First-principles data

1. hexagonal K3Si(NO3)F6 (space group P63/mmc): DD-r²SCANH theoretical band gap E_g 9.28 eV
2. Mg2GeO4 (space group Pnma), Al on Ge's site: r²SCAN, against HSE06's band edges acceptor energy level E_A measured from the top of the valence band 2.06 eV, ionisation energy of the defect's deepest level with respect to the closer band edge 2.06 eV
3. tetragonal Sr2AgZn7 (space group P-4m2): r2SCAN average volume per atom 20.4 Å^3/atom
4. hexagonal Zr2SbP (space group P63/mmc): r2SCAN average volume per atom 21.3 Å^3/atom
5. monoclinic CaZnSiO4·H2O (space group Cc): r2SCAN formation energy per atom -2.29 eV atom⁻¹
6. orthorhombic HgC3N2H6Cl2 (space group Fddd): r²SCAN+rVV10 formation energy per atom -0.25 eV atom⁻¹
7. B2 YIn: r2SCAN formation energy per atom -0.60 eV atom⁻¹
8. V5O9 (space group P1): r²SCAN+U formation energy per atom -2.50 eV atom⁻¹; vs expt.: V5O9 (P-1): formation enthalpy = -3380.4 kJ/mol (298 K)
9. orthorhombic Nb5Ga13 (space group Cmmm): r2SCAN shear modulus 98 GPa, Young modulus 237 GPa
10. rhombohedral ScInO3 (0001) (space group R-3): r2SCAN surface energy 1.37 J/m2
11. rhombohedral Ag2Cr3TaS8 (space group R-3m): HSE06 theoretical smallest direct gap 0.67 eV
12. monoclinic BaSb2P (space group C2/m): r²SCAN+rVV10 shear modulus 20 GPa, Young modulus 50 GPa
13. Ti4N5 (space group I4/m), (001) surface: r2SCAN (remark: on (001), with the saddle 0.51 eV below the gas) r2SCAN activation energy for H2O dissociation from the gas phase 0.00 eV
14. wolframite indium tantalate (space group P2/c): derived from HSE06, and from the study of self-trapping (r²SCAN, with the carrier's self-interaction removed), with any spin-orbit correction theoretical band gap (including any spin-orbit correction) minus the self-trapped hole level depth 3.47 eV
15. orthorhombic Ti2GeSi3 (space group C2221), osmium dissolved at low concentration: r2SCAN enthalpy of solution of Os substituting for Ge 1.13 eV, ΔH_sol(Os on Ge site) at saturation 2.47 eV, relaxation volume of Os on the Ge site 1.1 Å^3
16. trigonal Hf2N2S (space group P-3m1): r2SCAN theoretical density 9.74 g/cm³, E_hull (compound itself excluded from the hull) 15 meV atom⁻¹, cohesive energy 7.07 eV atom⁻¹